Calculated properties

According to HSE06, a MgBeSe₂(010) slab in Cm, no. 8 (5.8 Å film) has an ionization energy of 6.51 eV.
According to r2SCAN+SOC, a sheet of In2Ga2S3Te3 (remark: doubtful) has an ionization energy of 5.25 eV.